Calculated properties

With HSE06, we obtain for BaPd₃O₇ (barium palladium oxide) (R-3) a theoretical electronic band gap of 2.79 eV. Calculations on strontium hydrogen phosphate (P2₁2₁2₁) with HSE06 yield a theoretical electronic band gap of 7.09 eV. With HSE06, we obtain for kappa-alumina a theoretical electronic band gap of 7.04 eV. Measurements on Al2O3 (phase not stated) find a band gap of 8.85 eV (perpendicular orientation). Calculations on RuIr₄Pd₂Hg₃Ga₆ (Pmmm) with r²SCAN yield a theoretical electronic band gap of 0.00 eV.